Simulation summary

[HSE06 hybrid DFT] MnFeAl₂ in Fm3̄m, neutral iron antisite on the aluminum site, 32-atom cell (remark: doubtful): net spin moment of the cell = 50.12 μB
[HSE06 hybrid DFT] Hg3Zn5S5Se3 in P3m1, Br substituting for Se (next to 4 Hg), 1 in 9 (remark: doubtful): net spin moment of the cell = 0.500 μB, largest spin moment on one atom = 0.033 μB
[TASK] zinc-blende Si₀.₅Ge₀.₅, niobium dopant on a silicon site, 1 in 27: net spin moment of the cell = 1 μB, largest spin moment on one atom = 0.868 μB
[mTASK] LaNbO₄ in P2/c, neutral copper interstitial defect, 24-atom cell: net spin moment of the cell = 1.001 μB, largest spin moment on one atom = 0.414 μB
[DFT (PBEsol)] BaZnS₂O₈ in P3̄, neutral missing sulfur atom, 36-atom cell: net spin moment of the cell = 6 μB, largest spin moment on one atom = 1.372 μB
[r²SCAN+rVV10] orthorhombic MgGeN₂ in Pna2₁, manganese dopant on a magnesium site, 1 in 8: net spin moment of the cell = 5 μB, largest spin moment on one atom = 4.116 μB
[r2SCAN meta-GGA] Mg₃CdZn₃O₇ in Cm, neutral missing zinc atom (site 2 of 3), 28-atom cell: net spin moment of the cell = 2 μB, largest spin moment on one atom = 0.473 μB
[PBEsol+SOC] chalcopyrite ZnSnP₂, titanium dopant on a zinc site, 1 in 8: net spin moment of the cell = 1.956 μB, largest spin moment on one atom = 1.095 μB, largest orbital moment on one atom, in size = 0.027 μB
[SCAN+rVV10] ordered Sr₀.₂Ca₀.₈O in C2/m, phosphorus dopant on an oxygen site (next to 4 Ca and 2 Sr), 1 in 15: net spin moment of the cell = 1 μB, largest spin moment on one atom = 0.345 μB
[DFT (PBEsol)] M-YTaO₄ in C2/c, germanium dopant on a tantalum site, 1 in 4: net spin moment of the cell = 1 μB, largest spin moment on one atom = 0.141 μB
[r²SCAN+D3(BJ)] In₅AlP₄Sb₂ in Pmm2, neutral antimony antisite on the indium site (next to 2 P and 2 Sb), 24-atom cell: net spin moment of the cell = 0.000 μB, largest spin moment on one atom = 0.000 μB
[DFT (PBEsol)] palmierite-type Ba₃V₂O₈, sodium dopant on a barium site (6-fold site), 1 in 6: net spin moment of the cell = 1 μB, largest spin moment on one atom = 0.220 μB